crystal; system; functional; remark; result
vacancy-compensated, anion-doped Pca2₁ ZrO₂ with N on 3.12% of anion sites and 1.56% of O sites empty; (001) film at +2% biaxial strain, Zr32O61N2 cell, lowest unconstrained path found for polarization reversal in 32 formula units; HSE06 on r2SCAN+rVV10 geometries; -; calculated VBM–CBM gap (at the transition state) 4.61 eV
an SnS-type monolayer of Pb2SeTe (Pb and Se above, Pb and Te below); relaxed from a polar start; r²SCAN; not checked against measurements; calculated VBM–CBM gap 1.40 eV
t-phase Hf₀.₅Zr₀.₅O₂ (space group P42/nmc) with 6.25 cation% Mg and 12.5 cation% Ta; stress-free, one quasi-random Hf13Zr13Ta4Mg2O64 cell; LDA; "not checked against measurements; the tetragonal cell is distorted, and is tetragonal only on average"; calculated VBM–CBM gap (counting any defect levels) 3.52 eV
polar orthorhombic (Pca21) HfO2 with La on 6.25% of the cation sites and Ta on 6.25% of the cation sites; (001) film at -2% biaxial strain, one quasi-random Hf28La2Ta2O64 cell, uniform polarization reversal through the tetragonal structure; HSE06 on r2SCAN+rVV10 geometries; -; calculated VBM–CBM gap (at the transition state) 5.44 eV
cubic rocksalt (B1) ZnO doped with hafnium on 2.08% of the cation sites, charge-balanced by vacancies on 2.08% of the cation sites; stress-free, one quasi-random Zn46HfO48 cell; HSE06 on r2SCAN+rVV10 geometries; this method missed its lab check; calculated VBM–CBM gap (counting any defect levels) 2.80 eV
5-layer stack of H-MoTe2 in AbA BcB AbA BcB CaC stacking; sites lettered from the bottom, anions in capitals; HSE06 on r2SCAN+rVV10 geometries; not checked against measurements; calculated VBM–CBM gap 1.33 eV
(Al, Nb):HfO₂, antipolar orthorhombic Pbca, Al/(all cations) = 6.25%, Nb/(all cations) = 6.25%; clamped to the polar phase's (001) plane at -2% biaxial strain, in its own lowest orientation, one quasi-random Hf28Al2Nb2O64 cell; r²SCAN; not checked against measurements; calculated VBM–CBM gap (counting any defect levels) 3.43 eV
SnS-type Janus monolayer PbSnTe₂ having Sn–Te atoms on the top face and Pb–Te atoms on the bottom face; relaxed from a polar start; r²SCAN; not checked against measurements; calculated VBM–CBM gap 1.20 eV
polar orthorhombic (Pca21) ZrO2 with Mg on 6.25% of the cation sites and compensating vacancies on 3.12% of the O sites; clamped to the polar phase's (111) plane at 0% biaxial strain, in its own lowest orientation, one quasi-random Zr30Mg2O62 cell; HSE06 on r2SCAN+rVV10 geometries; not checked against measurements; calculated VBM–CBM gap (counting any defect levels) 5.31 eV
gadolinium–germanium co-doped tetragonal Hf₀.₅Zr₀.₅O₂ (P42/nmc), on 6.25% and 3.12% of cation sites respectively, with 1.56% of O sites vacant as compensation; stress-free, one quasi-random Zr15Hf14Gd2GeO63 cell; HSE; "not checked against measurements; 4f levels left out"; calculated VBM–CBM gap (counting any defect levels) 5.83 eV
Pbcn-phase ZrO₂ supercell with substitutional doping of 3.12 Sc per 100 cations and 1.56 Cl per 100 anions; stress-free, one quasi-random Zr31ScO63Cl cell; HSE06 on r2SCAN+rVV10 geometries; not checked against measurements; calculated VBM–CBM gap (counting any defect levels) 5.82 eV
zinc blende GaN with Mg on 12.5% of the cation sites and Ge on 12.5% of the cation sites; stress-free, one quasi-random Ga36Mg6Ge6N48 cell; HSE06 on r2SCAN+rVV10 geometries; this method missed its lab check; calculated VBM–CBM gap (counting any defect levels) 2.81 eV
wurtzite-structure AlN containing 4.17 at.% beryllium and 4.17 at.% tin relative to total cations; stress-free, one quasi-random Al44Be2Sn2N48 cell, uniform polarization reversal through the layered hexagonal structure; HSE06 on r2SCAN+rVV10 geometries; -; calculated VBM–CBM gap (at the transition state) 4.08 eV
t-phase ZrO₂ (space group P42/nmc) with 3.12 cation% Si and 3.12 cation% Ce; stress-free, one quasi-random Zr30SiCeO64 cell; r²SCAN; not checked against measurements; calculated VBM–CBM gap (counting any defect levels) 2.59 eV
GaN, layered hexagonal, buckling suppressed by constraint, cation-site dopants Zn (16.7%) and Ti (16.7%); clamped to the wurtzite phase's (0001) plane at -2% biaxial strain, one quasi-random Ga32Zn8Ti8N48 cell; r2SCAN+rVV10; the same calculation in HSE06 missed its lab check; calculated VBM–CBM gap (counting any defect levels) 1.54 eV
single HfOI₂ sheet adopting the NbOI₂ crystal structure; relaxed from a polar start; HSE06 on r2SCAN+rVV10 geometries; "not checked against measurements; it has no polar well"; calculated VBM–CBM gap 2.15 eV
Ga-Y codoped zincblende AlN with 8.33% and 8.33% of the cations replaced, respectively; stress-free, one quasi-random Al40Ga4Y4N48 cell; r²SCAN; the same calculation in HSE06 missed its lab check; calculated VBM–CBM gap (counting any defect levels) 3.62 eV
wurtzite GaN with Zn on 37.5% of the cation sites and Mo on 12.5% of the cation sites; stress-free, one quasi-random Ga24Zn18Mo6N48 cell; r2SCAN+rVV10; "the same calculation in HSE06 missed its lab check; a structure wasn't relaxed in its final electronic state; a structure has almost no gap, so the k-mesh may be too coarse"; calculated VBM–CBM gap (counting any defect levels) 0.00 eV
tetragonal (P42/nmc) ZrO2 with Mg on 3.12% of the cation sites, compensating vacancies on 1.56% of the O sites and uncompensated vacancies on 1.56% of the O sites; stress-free, one quasi-random Zr31MgO62 cell; HSE06 on r2SCAN+rVV10 geometries; not checked against measurements; calculated VBM–CBM gap (counting any defect levels) 2.00 eV
Si-substituted wurtzite Al₀.₇₅Sc₀.₂₅N (cation-site fraction 6.25%) with compensating cation vacancies (cation-site fraction 2.08%); (0001) film at +3% biaxial strain, one quasi-random Al32Sc12Si3N48 cell, uniform polarization reversal through the layered hexagonal structure; HSE06 on r2SCAN+rVV10 geometries; -; calculated VBM–CBM gap (at the transition state) 3.08 eV
a bilayer of H-WSTe (S-W-Te from the bottom) in AbA BcB stacking; sites lettered from the bottom, anions in capitals; HSE06 on r2SCAN+rVV10 geometries; not checked against measurements; calculated VBM–CBM gap 0.36 eV
anatase-phase TiO₂ with 1 Ti replaced by Gd and 1 O replaced by F in a cell of 16 formula units; lowest arrangement found, stress-free, space group Pm; DD-PBE0 on r2SCAN+rVV10 geometries; "not checked against measurements; functionals give different space groups; 4f levels left out"; calculated VBM–CBM gap 3.60 eV
zinc blende ZnO with Mn on 16.7% of the cation sites; stress-free, one quasi-random Zn40Mn8O48 cell; LDA; "the same calculation in HSE06 missed its lab check; an electronic state is unsure; a structure has almost no gap, so the k-mesh may be too coarse"; calculated VBM–CBM gap (counting any defect levels) 0.00 eV
polar o-HfO₂ co-doped on the cation sublattice with Mg (6.25%) and Mo (6.25%); stress-free, one quasi-random Hf28Mg2Mo2O64 cell, lowest unconstrained path found for polarization reversal in 32 formula units; HSE06 on r2SCAN+rVV10 geometries; the saddle is unconfirmed; calculated VBM–CBM gap (at the transition state) 3.47 eV